Computed values

| compound | symmetry | method | remark | energy relative to the composition-weighted average of RbScZnBr₆ and RbScZnCl₆ in their P312 forms [meV/atom] |
|---|---|---|---|---|
| triclinic RbScZnBr₃Cl₃ | #1 | LDA+U | doubtful: it includes the strain energy of another functional's geometry | 0.151 |